First-principles data

When the gas-phase dissociative electron attachment e⁻ + ZnEtBr → ZnEt + Br⁻ is calculated with ωB97M-V//ωB97X-D3(BJ) (remark: not checked against measurements), the thermochemical threshold energy at 0 K is 0.80 eV.

We ran HSE06 on r2SCAN geometries on an In atom (neighbours O at 2.04, 2.11, 2.15, 2.15 and 2.17 Å; nearest metal Zn at 3.12 Å; 2.61 Å from the defect) at an O vacancy (charge +1; the missing O was bonded to 3 In and 1 Ga; nearest metals In at 2.4 Å, In at 2.4 Å, In at 2.6 Å, Ga at 2.9 Å and Zn at 3.1 Å) in amorphous In-Ga-Zn-O (In:Ga:Zn = 1:2:1) (remark: not checked against measurements; a learned potential made the glass; it may ionize in a larger cell; this method's Ga and In couplings were 30 to 70% too small in two measured radicals; the isotropic part lacks core polarization; this form is never the stable one in HSE06) and found that its isotropic ¹¹⁵In hyperfine coupling is 102 MHz, its principal ¹¹⁵In hyperfine value (smallest in size) is 100 MHz, its principal ¹¹⁵In hyperfine value (middle in size) is 102 MHz and its principal ¹¹⁵In hyperfine value (largest in size) is 103 MHz.

When Si on Pd's site paired with one Pd vacancy in PdSi (Pnma) is calculated with r2SCAN (remark: this method missed its lab check on diffusion in compounds; a lower path may exist), the migration barrier (along a) is 2.19 eV, the activation energy of diffusion, formation plus migration (along a, stoichiometric crystal at 300 °C) is 4.25 eV, the migration barrier (along b) is 1.28 eV, the activation energy of diffusion, formation plus migration (along b, stoichiometric crystal at 300 °C) is 3.34 eV, the migration barrier (along c) is 2.19 eV and the activation energy of diffusion, formation plus migration (along c, stoichiometric crystal at 300 °C) is 4.25 eV.

When an isolated pair of neutral Li and Nb atoms (lowest electronic state found, head-on collision, by centre-of-mass energy) is calculated with scalar-relativistic r2SCAN (remark: not checked against measurements), the distance of closest approach (at 1 eV) is 1.755 Å, the distance of closest approach (at 3 eV) is 1.559 Å, the distance of closest approach (at 10 eV) is 1.254 Å, the distance of closest approach (at 30 eV) is 0.988 Å, the distance of closest approach (at 100 eV) is 0.714 Å and the distance of closest approach (at 300 eV) is 0.501 Å.

We ran r2SCAN on nitrogen substituting for oxygen in amorphous indium gallium oxide with In:Ga = 1:5 (at an O site originally bonded to Ga at 1.87 Å, Ga at 1.89 Å, In at 2.13 Å) (remark: a learned potential made the glass; not checked against measurements, and a related check on crystals missed; the RPA puts such levels lower in energy; one site in one model) and found that its transition level below conduction band (+1/-1) is 0.97 eV.

When the etch step (*O)3Si(OH) + H2O(g) + H2O(g) → (*O)2Si(OH)2 + *OH + H2O(g) (H2O breaking the Si-O back bond, with a second H2O as the proton's relay) on amorphous SiO₂ surface bearing 4.1 OH per square nanometre (at a site where one Si atom starts bonded to O at 1.59, O at 1.61, O at 1.64, O at 1.65 Å, 1.45 nm² cell) is calculated with RPBE//r2SCAN+rVV10 (remark: not checked against measurements; one patch of a glass that a learned potential made; one site of one small amorphous model; the surface is metastable, as it has a lower form), the co-adsorption energy of both molecules before reaction (negative if bound) is -0.79 eV, the reaction energy (from the separated reactants to the separated products) is -0.84 eV, the reaction energy (from the separated reactants to the separated products, at the best site found) is -1.05 eV and the reaction energy (from the separated reactants to the adsorbed products, before desorption) is -1.09 eV.

When the band of the umbrella of GeH3 bonded to Ge (one mode per cell) at the reacting site before the step GeH3* → GeH* + H2(g) (at two bonded surface atoms (Ge-GeH3 and Ge-H)) on otherwise H-covered Si(110) (1.3 nm² cell) is calculated with r2SCAN+rVV10 (remark: not checked against measurements; this method's intensities are noisy on Si and Ge, and weak ones by twofold or more), the infrared intensity (per cell, field normal to the surface) is 91 km/mol.

When an O vacancy close to the interface between Al₂O₃ and the cation-terminated (001) surface of In₀.₅Ga₀.₅As (2.0 Å into the amorphous Al2O3 from interface 1, the upper cation-terminated (001) face of In0.5Ga0.5As against Al2O3, total charge +1, reaction: H in the O vacancy → the vacancy + H on a nearby anion) is calculated with HSE06 (remark: one path at one site in one model; the reactants have a lower arrangement; the products have a lower arrangement; not checked against measurements), the reaction energy (final less initial state) is 0.37 eV.

We ran harmonic transition-state theory on rev-vdW-DF2 on the bond scission of adsorbed SiH₂ that gives SiH* and H* on tungsten (110) (remark: this method missed its lab check on barriers) and found that its log10 of the forward rate constant in s⁻¹ (200 °C) is 12.8, its log10 of the forward rate constant in s⁻¹ (300 °C) is 12.8, its log10 of the forward rate constant in s⁻¹ (400 °C) is 12.8 and its log10 of the backward rate constant in s⁻¹ (300 °C, per site at unit coverages) is 9.3.

When CH₂NCH₂(ads) → CH₂N(ads) + CH₂(ads) on PtSi(011) with Si termination, axes b < a < c is calculated with rev-vdW-DF2 (remark: not checked against measurements), the reaction energy (each species adsorbed separately) is 0.06 eV.

We ran r2SCAN+rVV10//rev-vdW-DF2 on the dissociation of SiH₂N(C(CH₃)(NCH₃))(CH₃)* into Me-amd* and SiH₂* on Co/Si-terminated CoSi(100) (Me-amd: N,N'-dimethylacetamidinate) (remark: the same calculation in rev-vdW-DF2 missed its lab check; the slab's lower magnetic state isn't used; the top lies below the separated reactants or products) and found that its activation barrier from the adsorbed reactant is -0.02 eV.

We ran transition-state theory on optB88-vdW//r2SCAN+rVV10 on the reaction Hf(NMe2)4 → HfC8H24N4(H)* (in which the surface's O-H bond parts, with what it took from the surface in brackets; Hf(NMe2)4 = tetrakis(dimethylamido)hafnium) at a full inhibitor layer of hexafluoroacetylacetone (enol) (bound by Hhfac + OH* → C5HO2F6* + H2O; 2.5 per nm²) on amorphous HfO2 with 6.7 OH per nm² (1.19 nm² cell, gas at 10 Pa) (remark: not checked against measurements; an unconfirmed saddle; one patch of a glass that a learned potential made; other bonds change too; the product can fall back, so it assumes a further step that takes 1 s; with estimated vibrations) and found that its log10 of the net rate per site in s⁻¹, ignoring competing reactions (150 °C) is -15.9, its log10 of the net rate per site in s⁻¹, ignoring competing reactions (250 °C) is -16.9 and its log10 of the net rate per site in s⁻¹, ignoring competing reactions (350 °C) is -17.5.

When O₂ adsorbed on NiSi(111) exposing both Ni and Si atoms is calculated with rev-vdW-DF2, the shortest bond from adsorbate O to surface Si is 1.70 Å and the O-O bond length within the adsorbate is 1.51 Å.

We ran r2SCAN+rVV10 on HNMe2 adsorbed on hydroxylated wurtzite ZnO(10-10), with 3.0 terminal OH, 3.0 bridging OH and 3.0 H2O per nm² (coverage 0.75 per nm², intact) (remark: not checked against measurements) and found that its adsorption energy (negative if bound) is -0.79 eV.

We ran r2SCAN+rVV10 on rescaled rev-vdW-DF2 geometries on W_Cu in Cu(100) (site depth 3.6 Å) (remark: the same calculation in rev-vdW-DF2 missed its lab check on pure metals) and found that its substitution energy (W taken from solid W, Cu returned to solid Cu) is 2.34 eV and its segregation energy (from the like site 5.4 Å deep, negative if this site is favored) is 0.13 eV.

When Hf₀.₅Zr₀.₅O₂:(Ga,Ta) in the polar Pca2₁ phase, on 3.12% and 3.12% of cation sites respectively (stress-free, one quasi-random Hf15Zr15GaTaO64 cell, single domain, axis 1 the long one and 3 along the polarization as counted from fluorite) is calculated with HSE06 (remark: not checked against measurements), the piezoelectric constant e33 is -1.47 C/m², the piezoelectric constant e31 is -2.38 C/m², the piezoelectric constant e32 is -1.71 C/m², the piezoelectric constant e15 is -0.40 C/m² and the piezoelectric constant e24 is 0.62 C/m².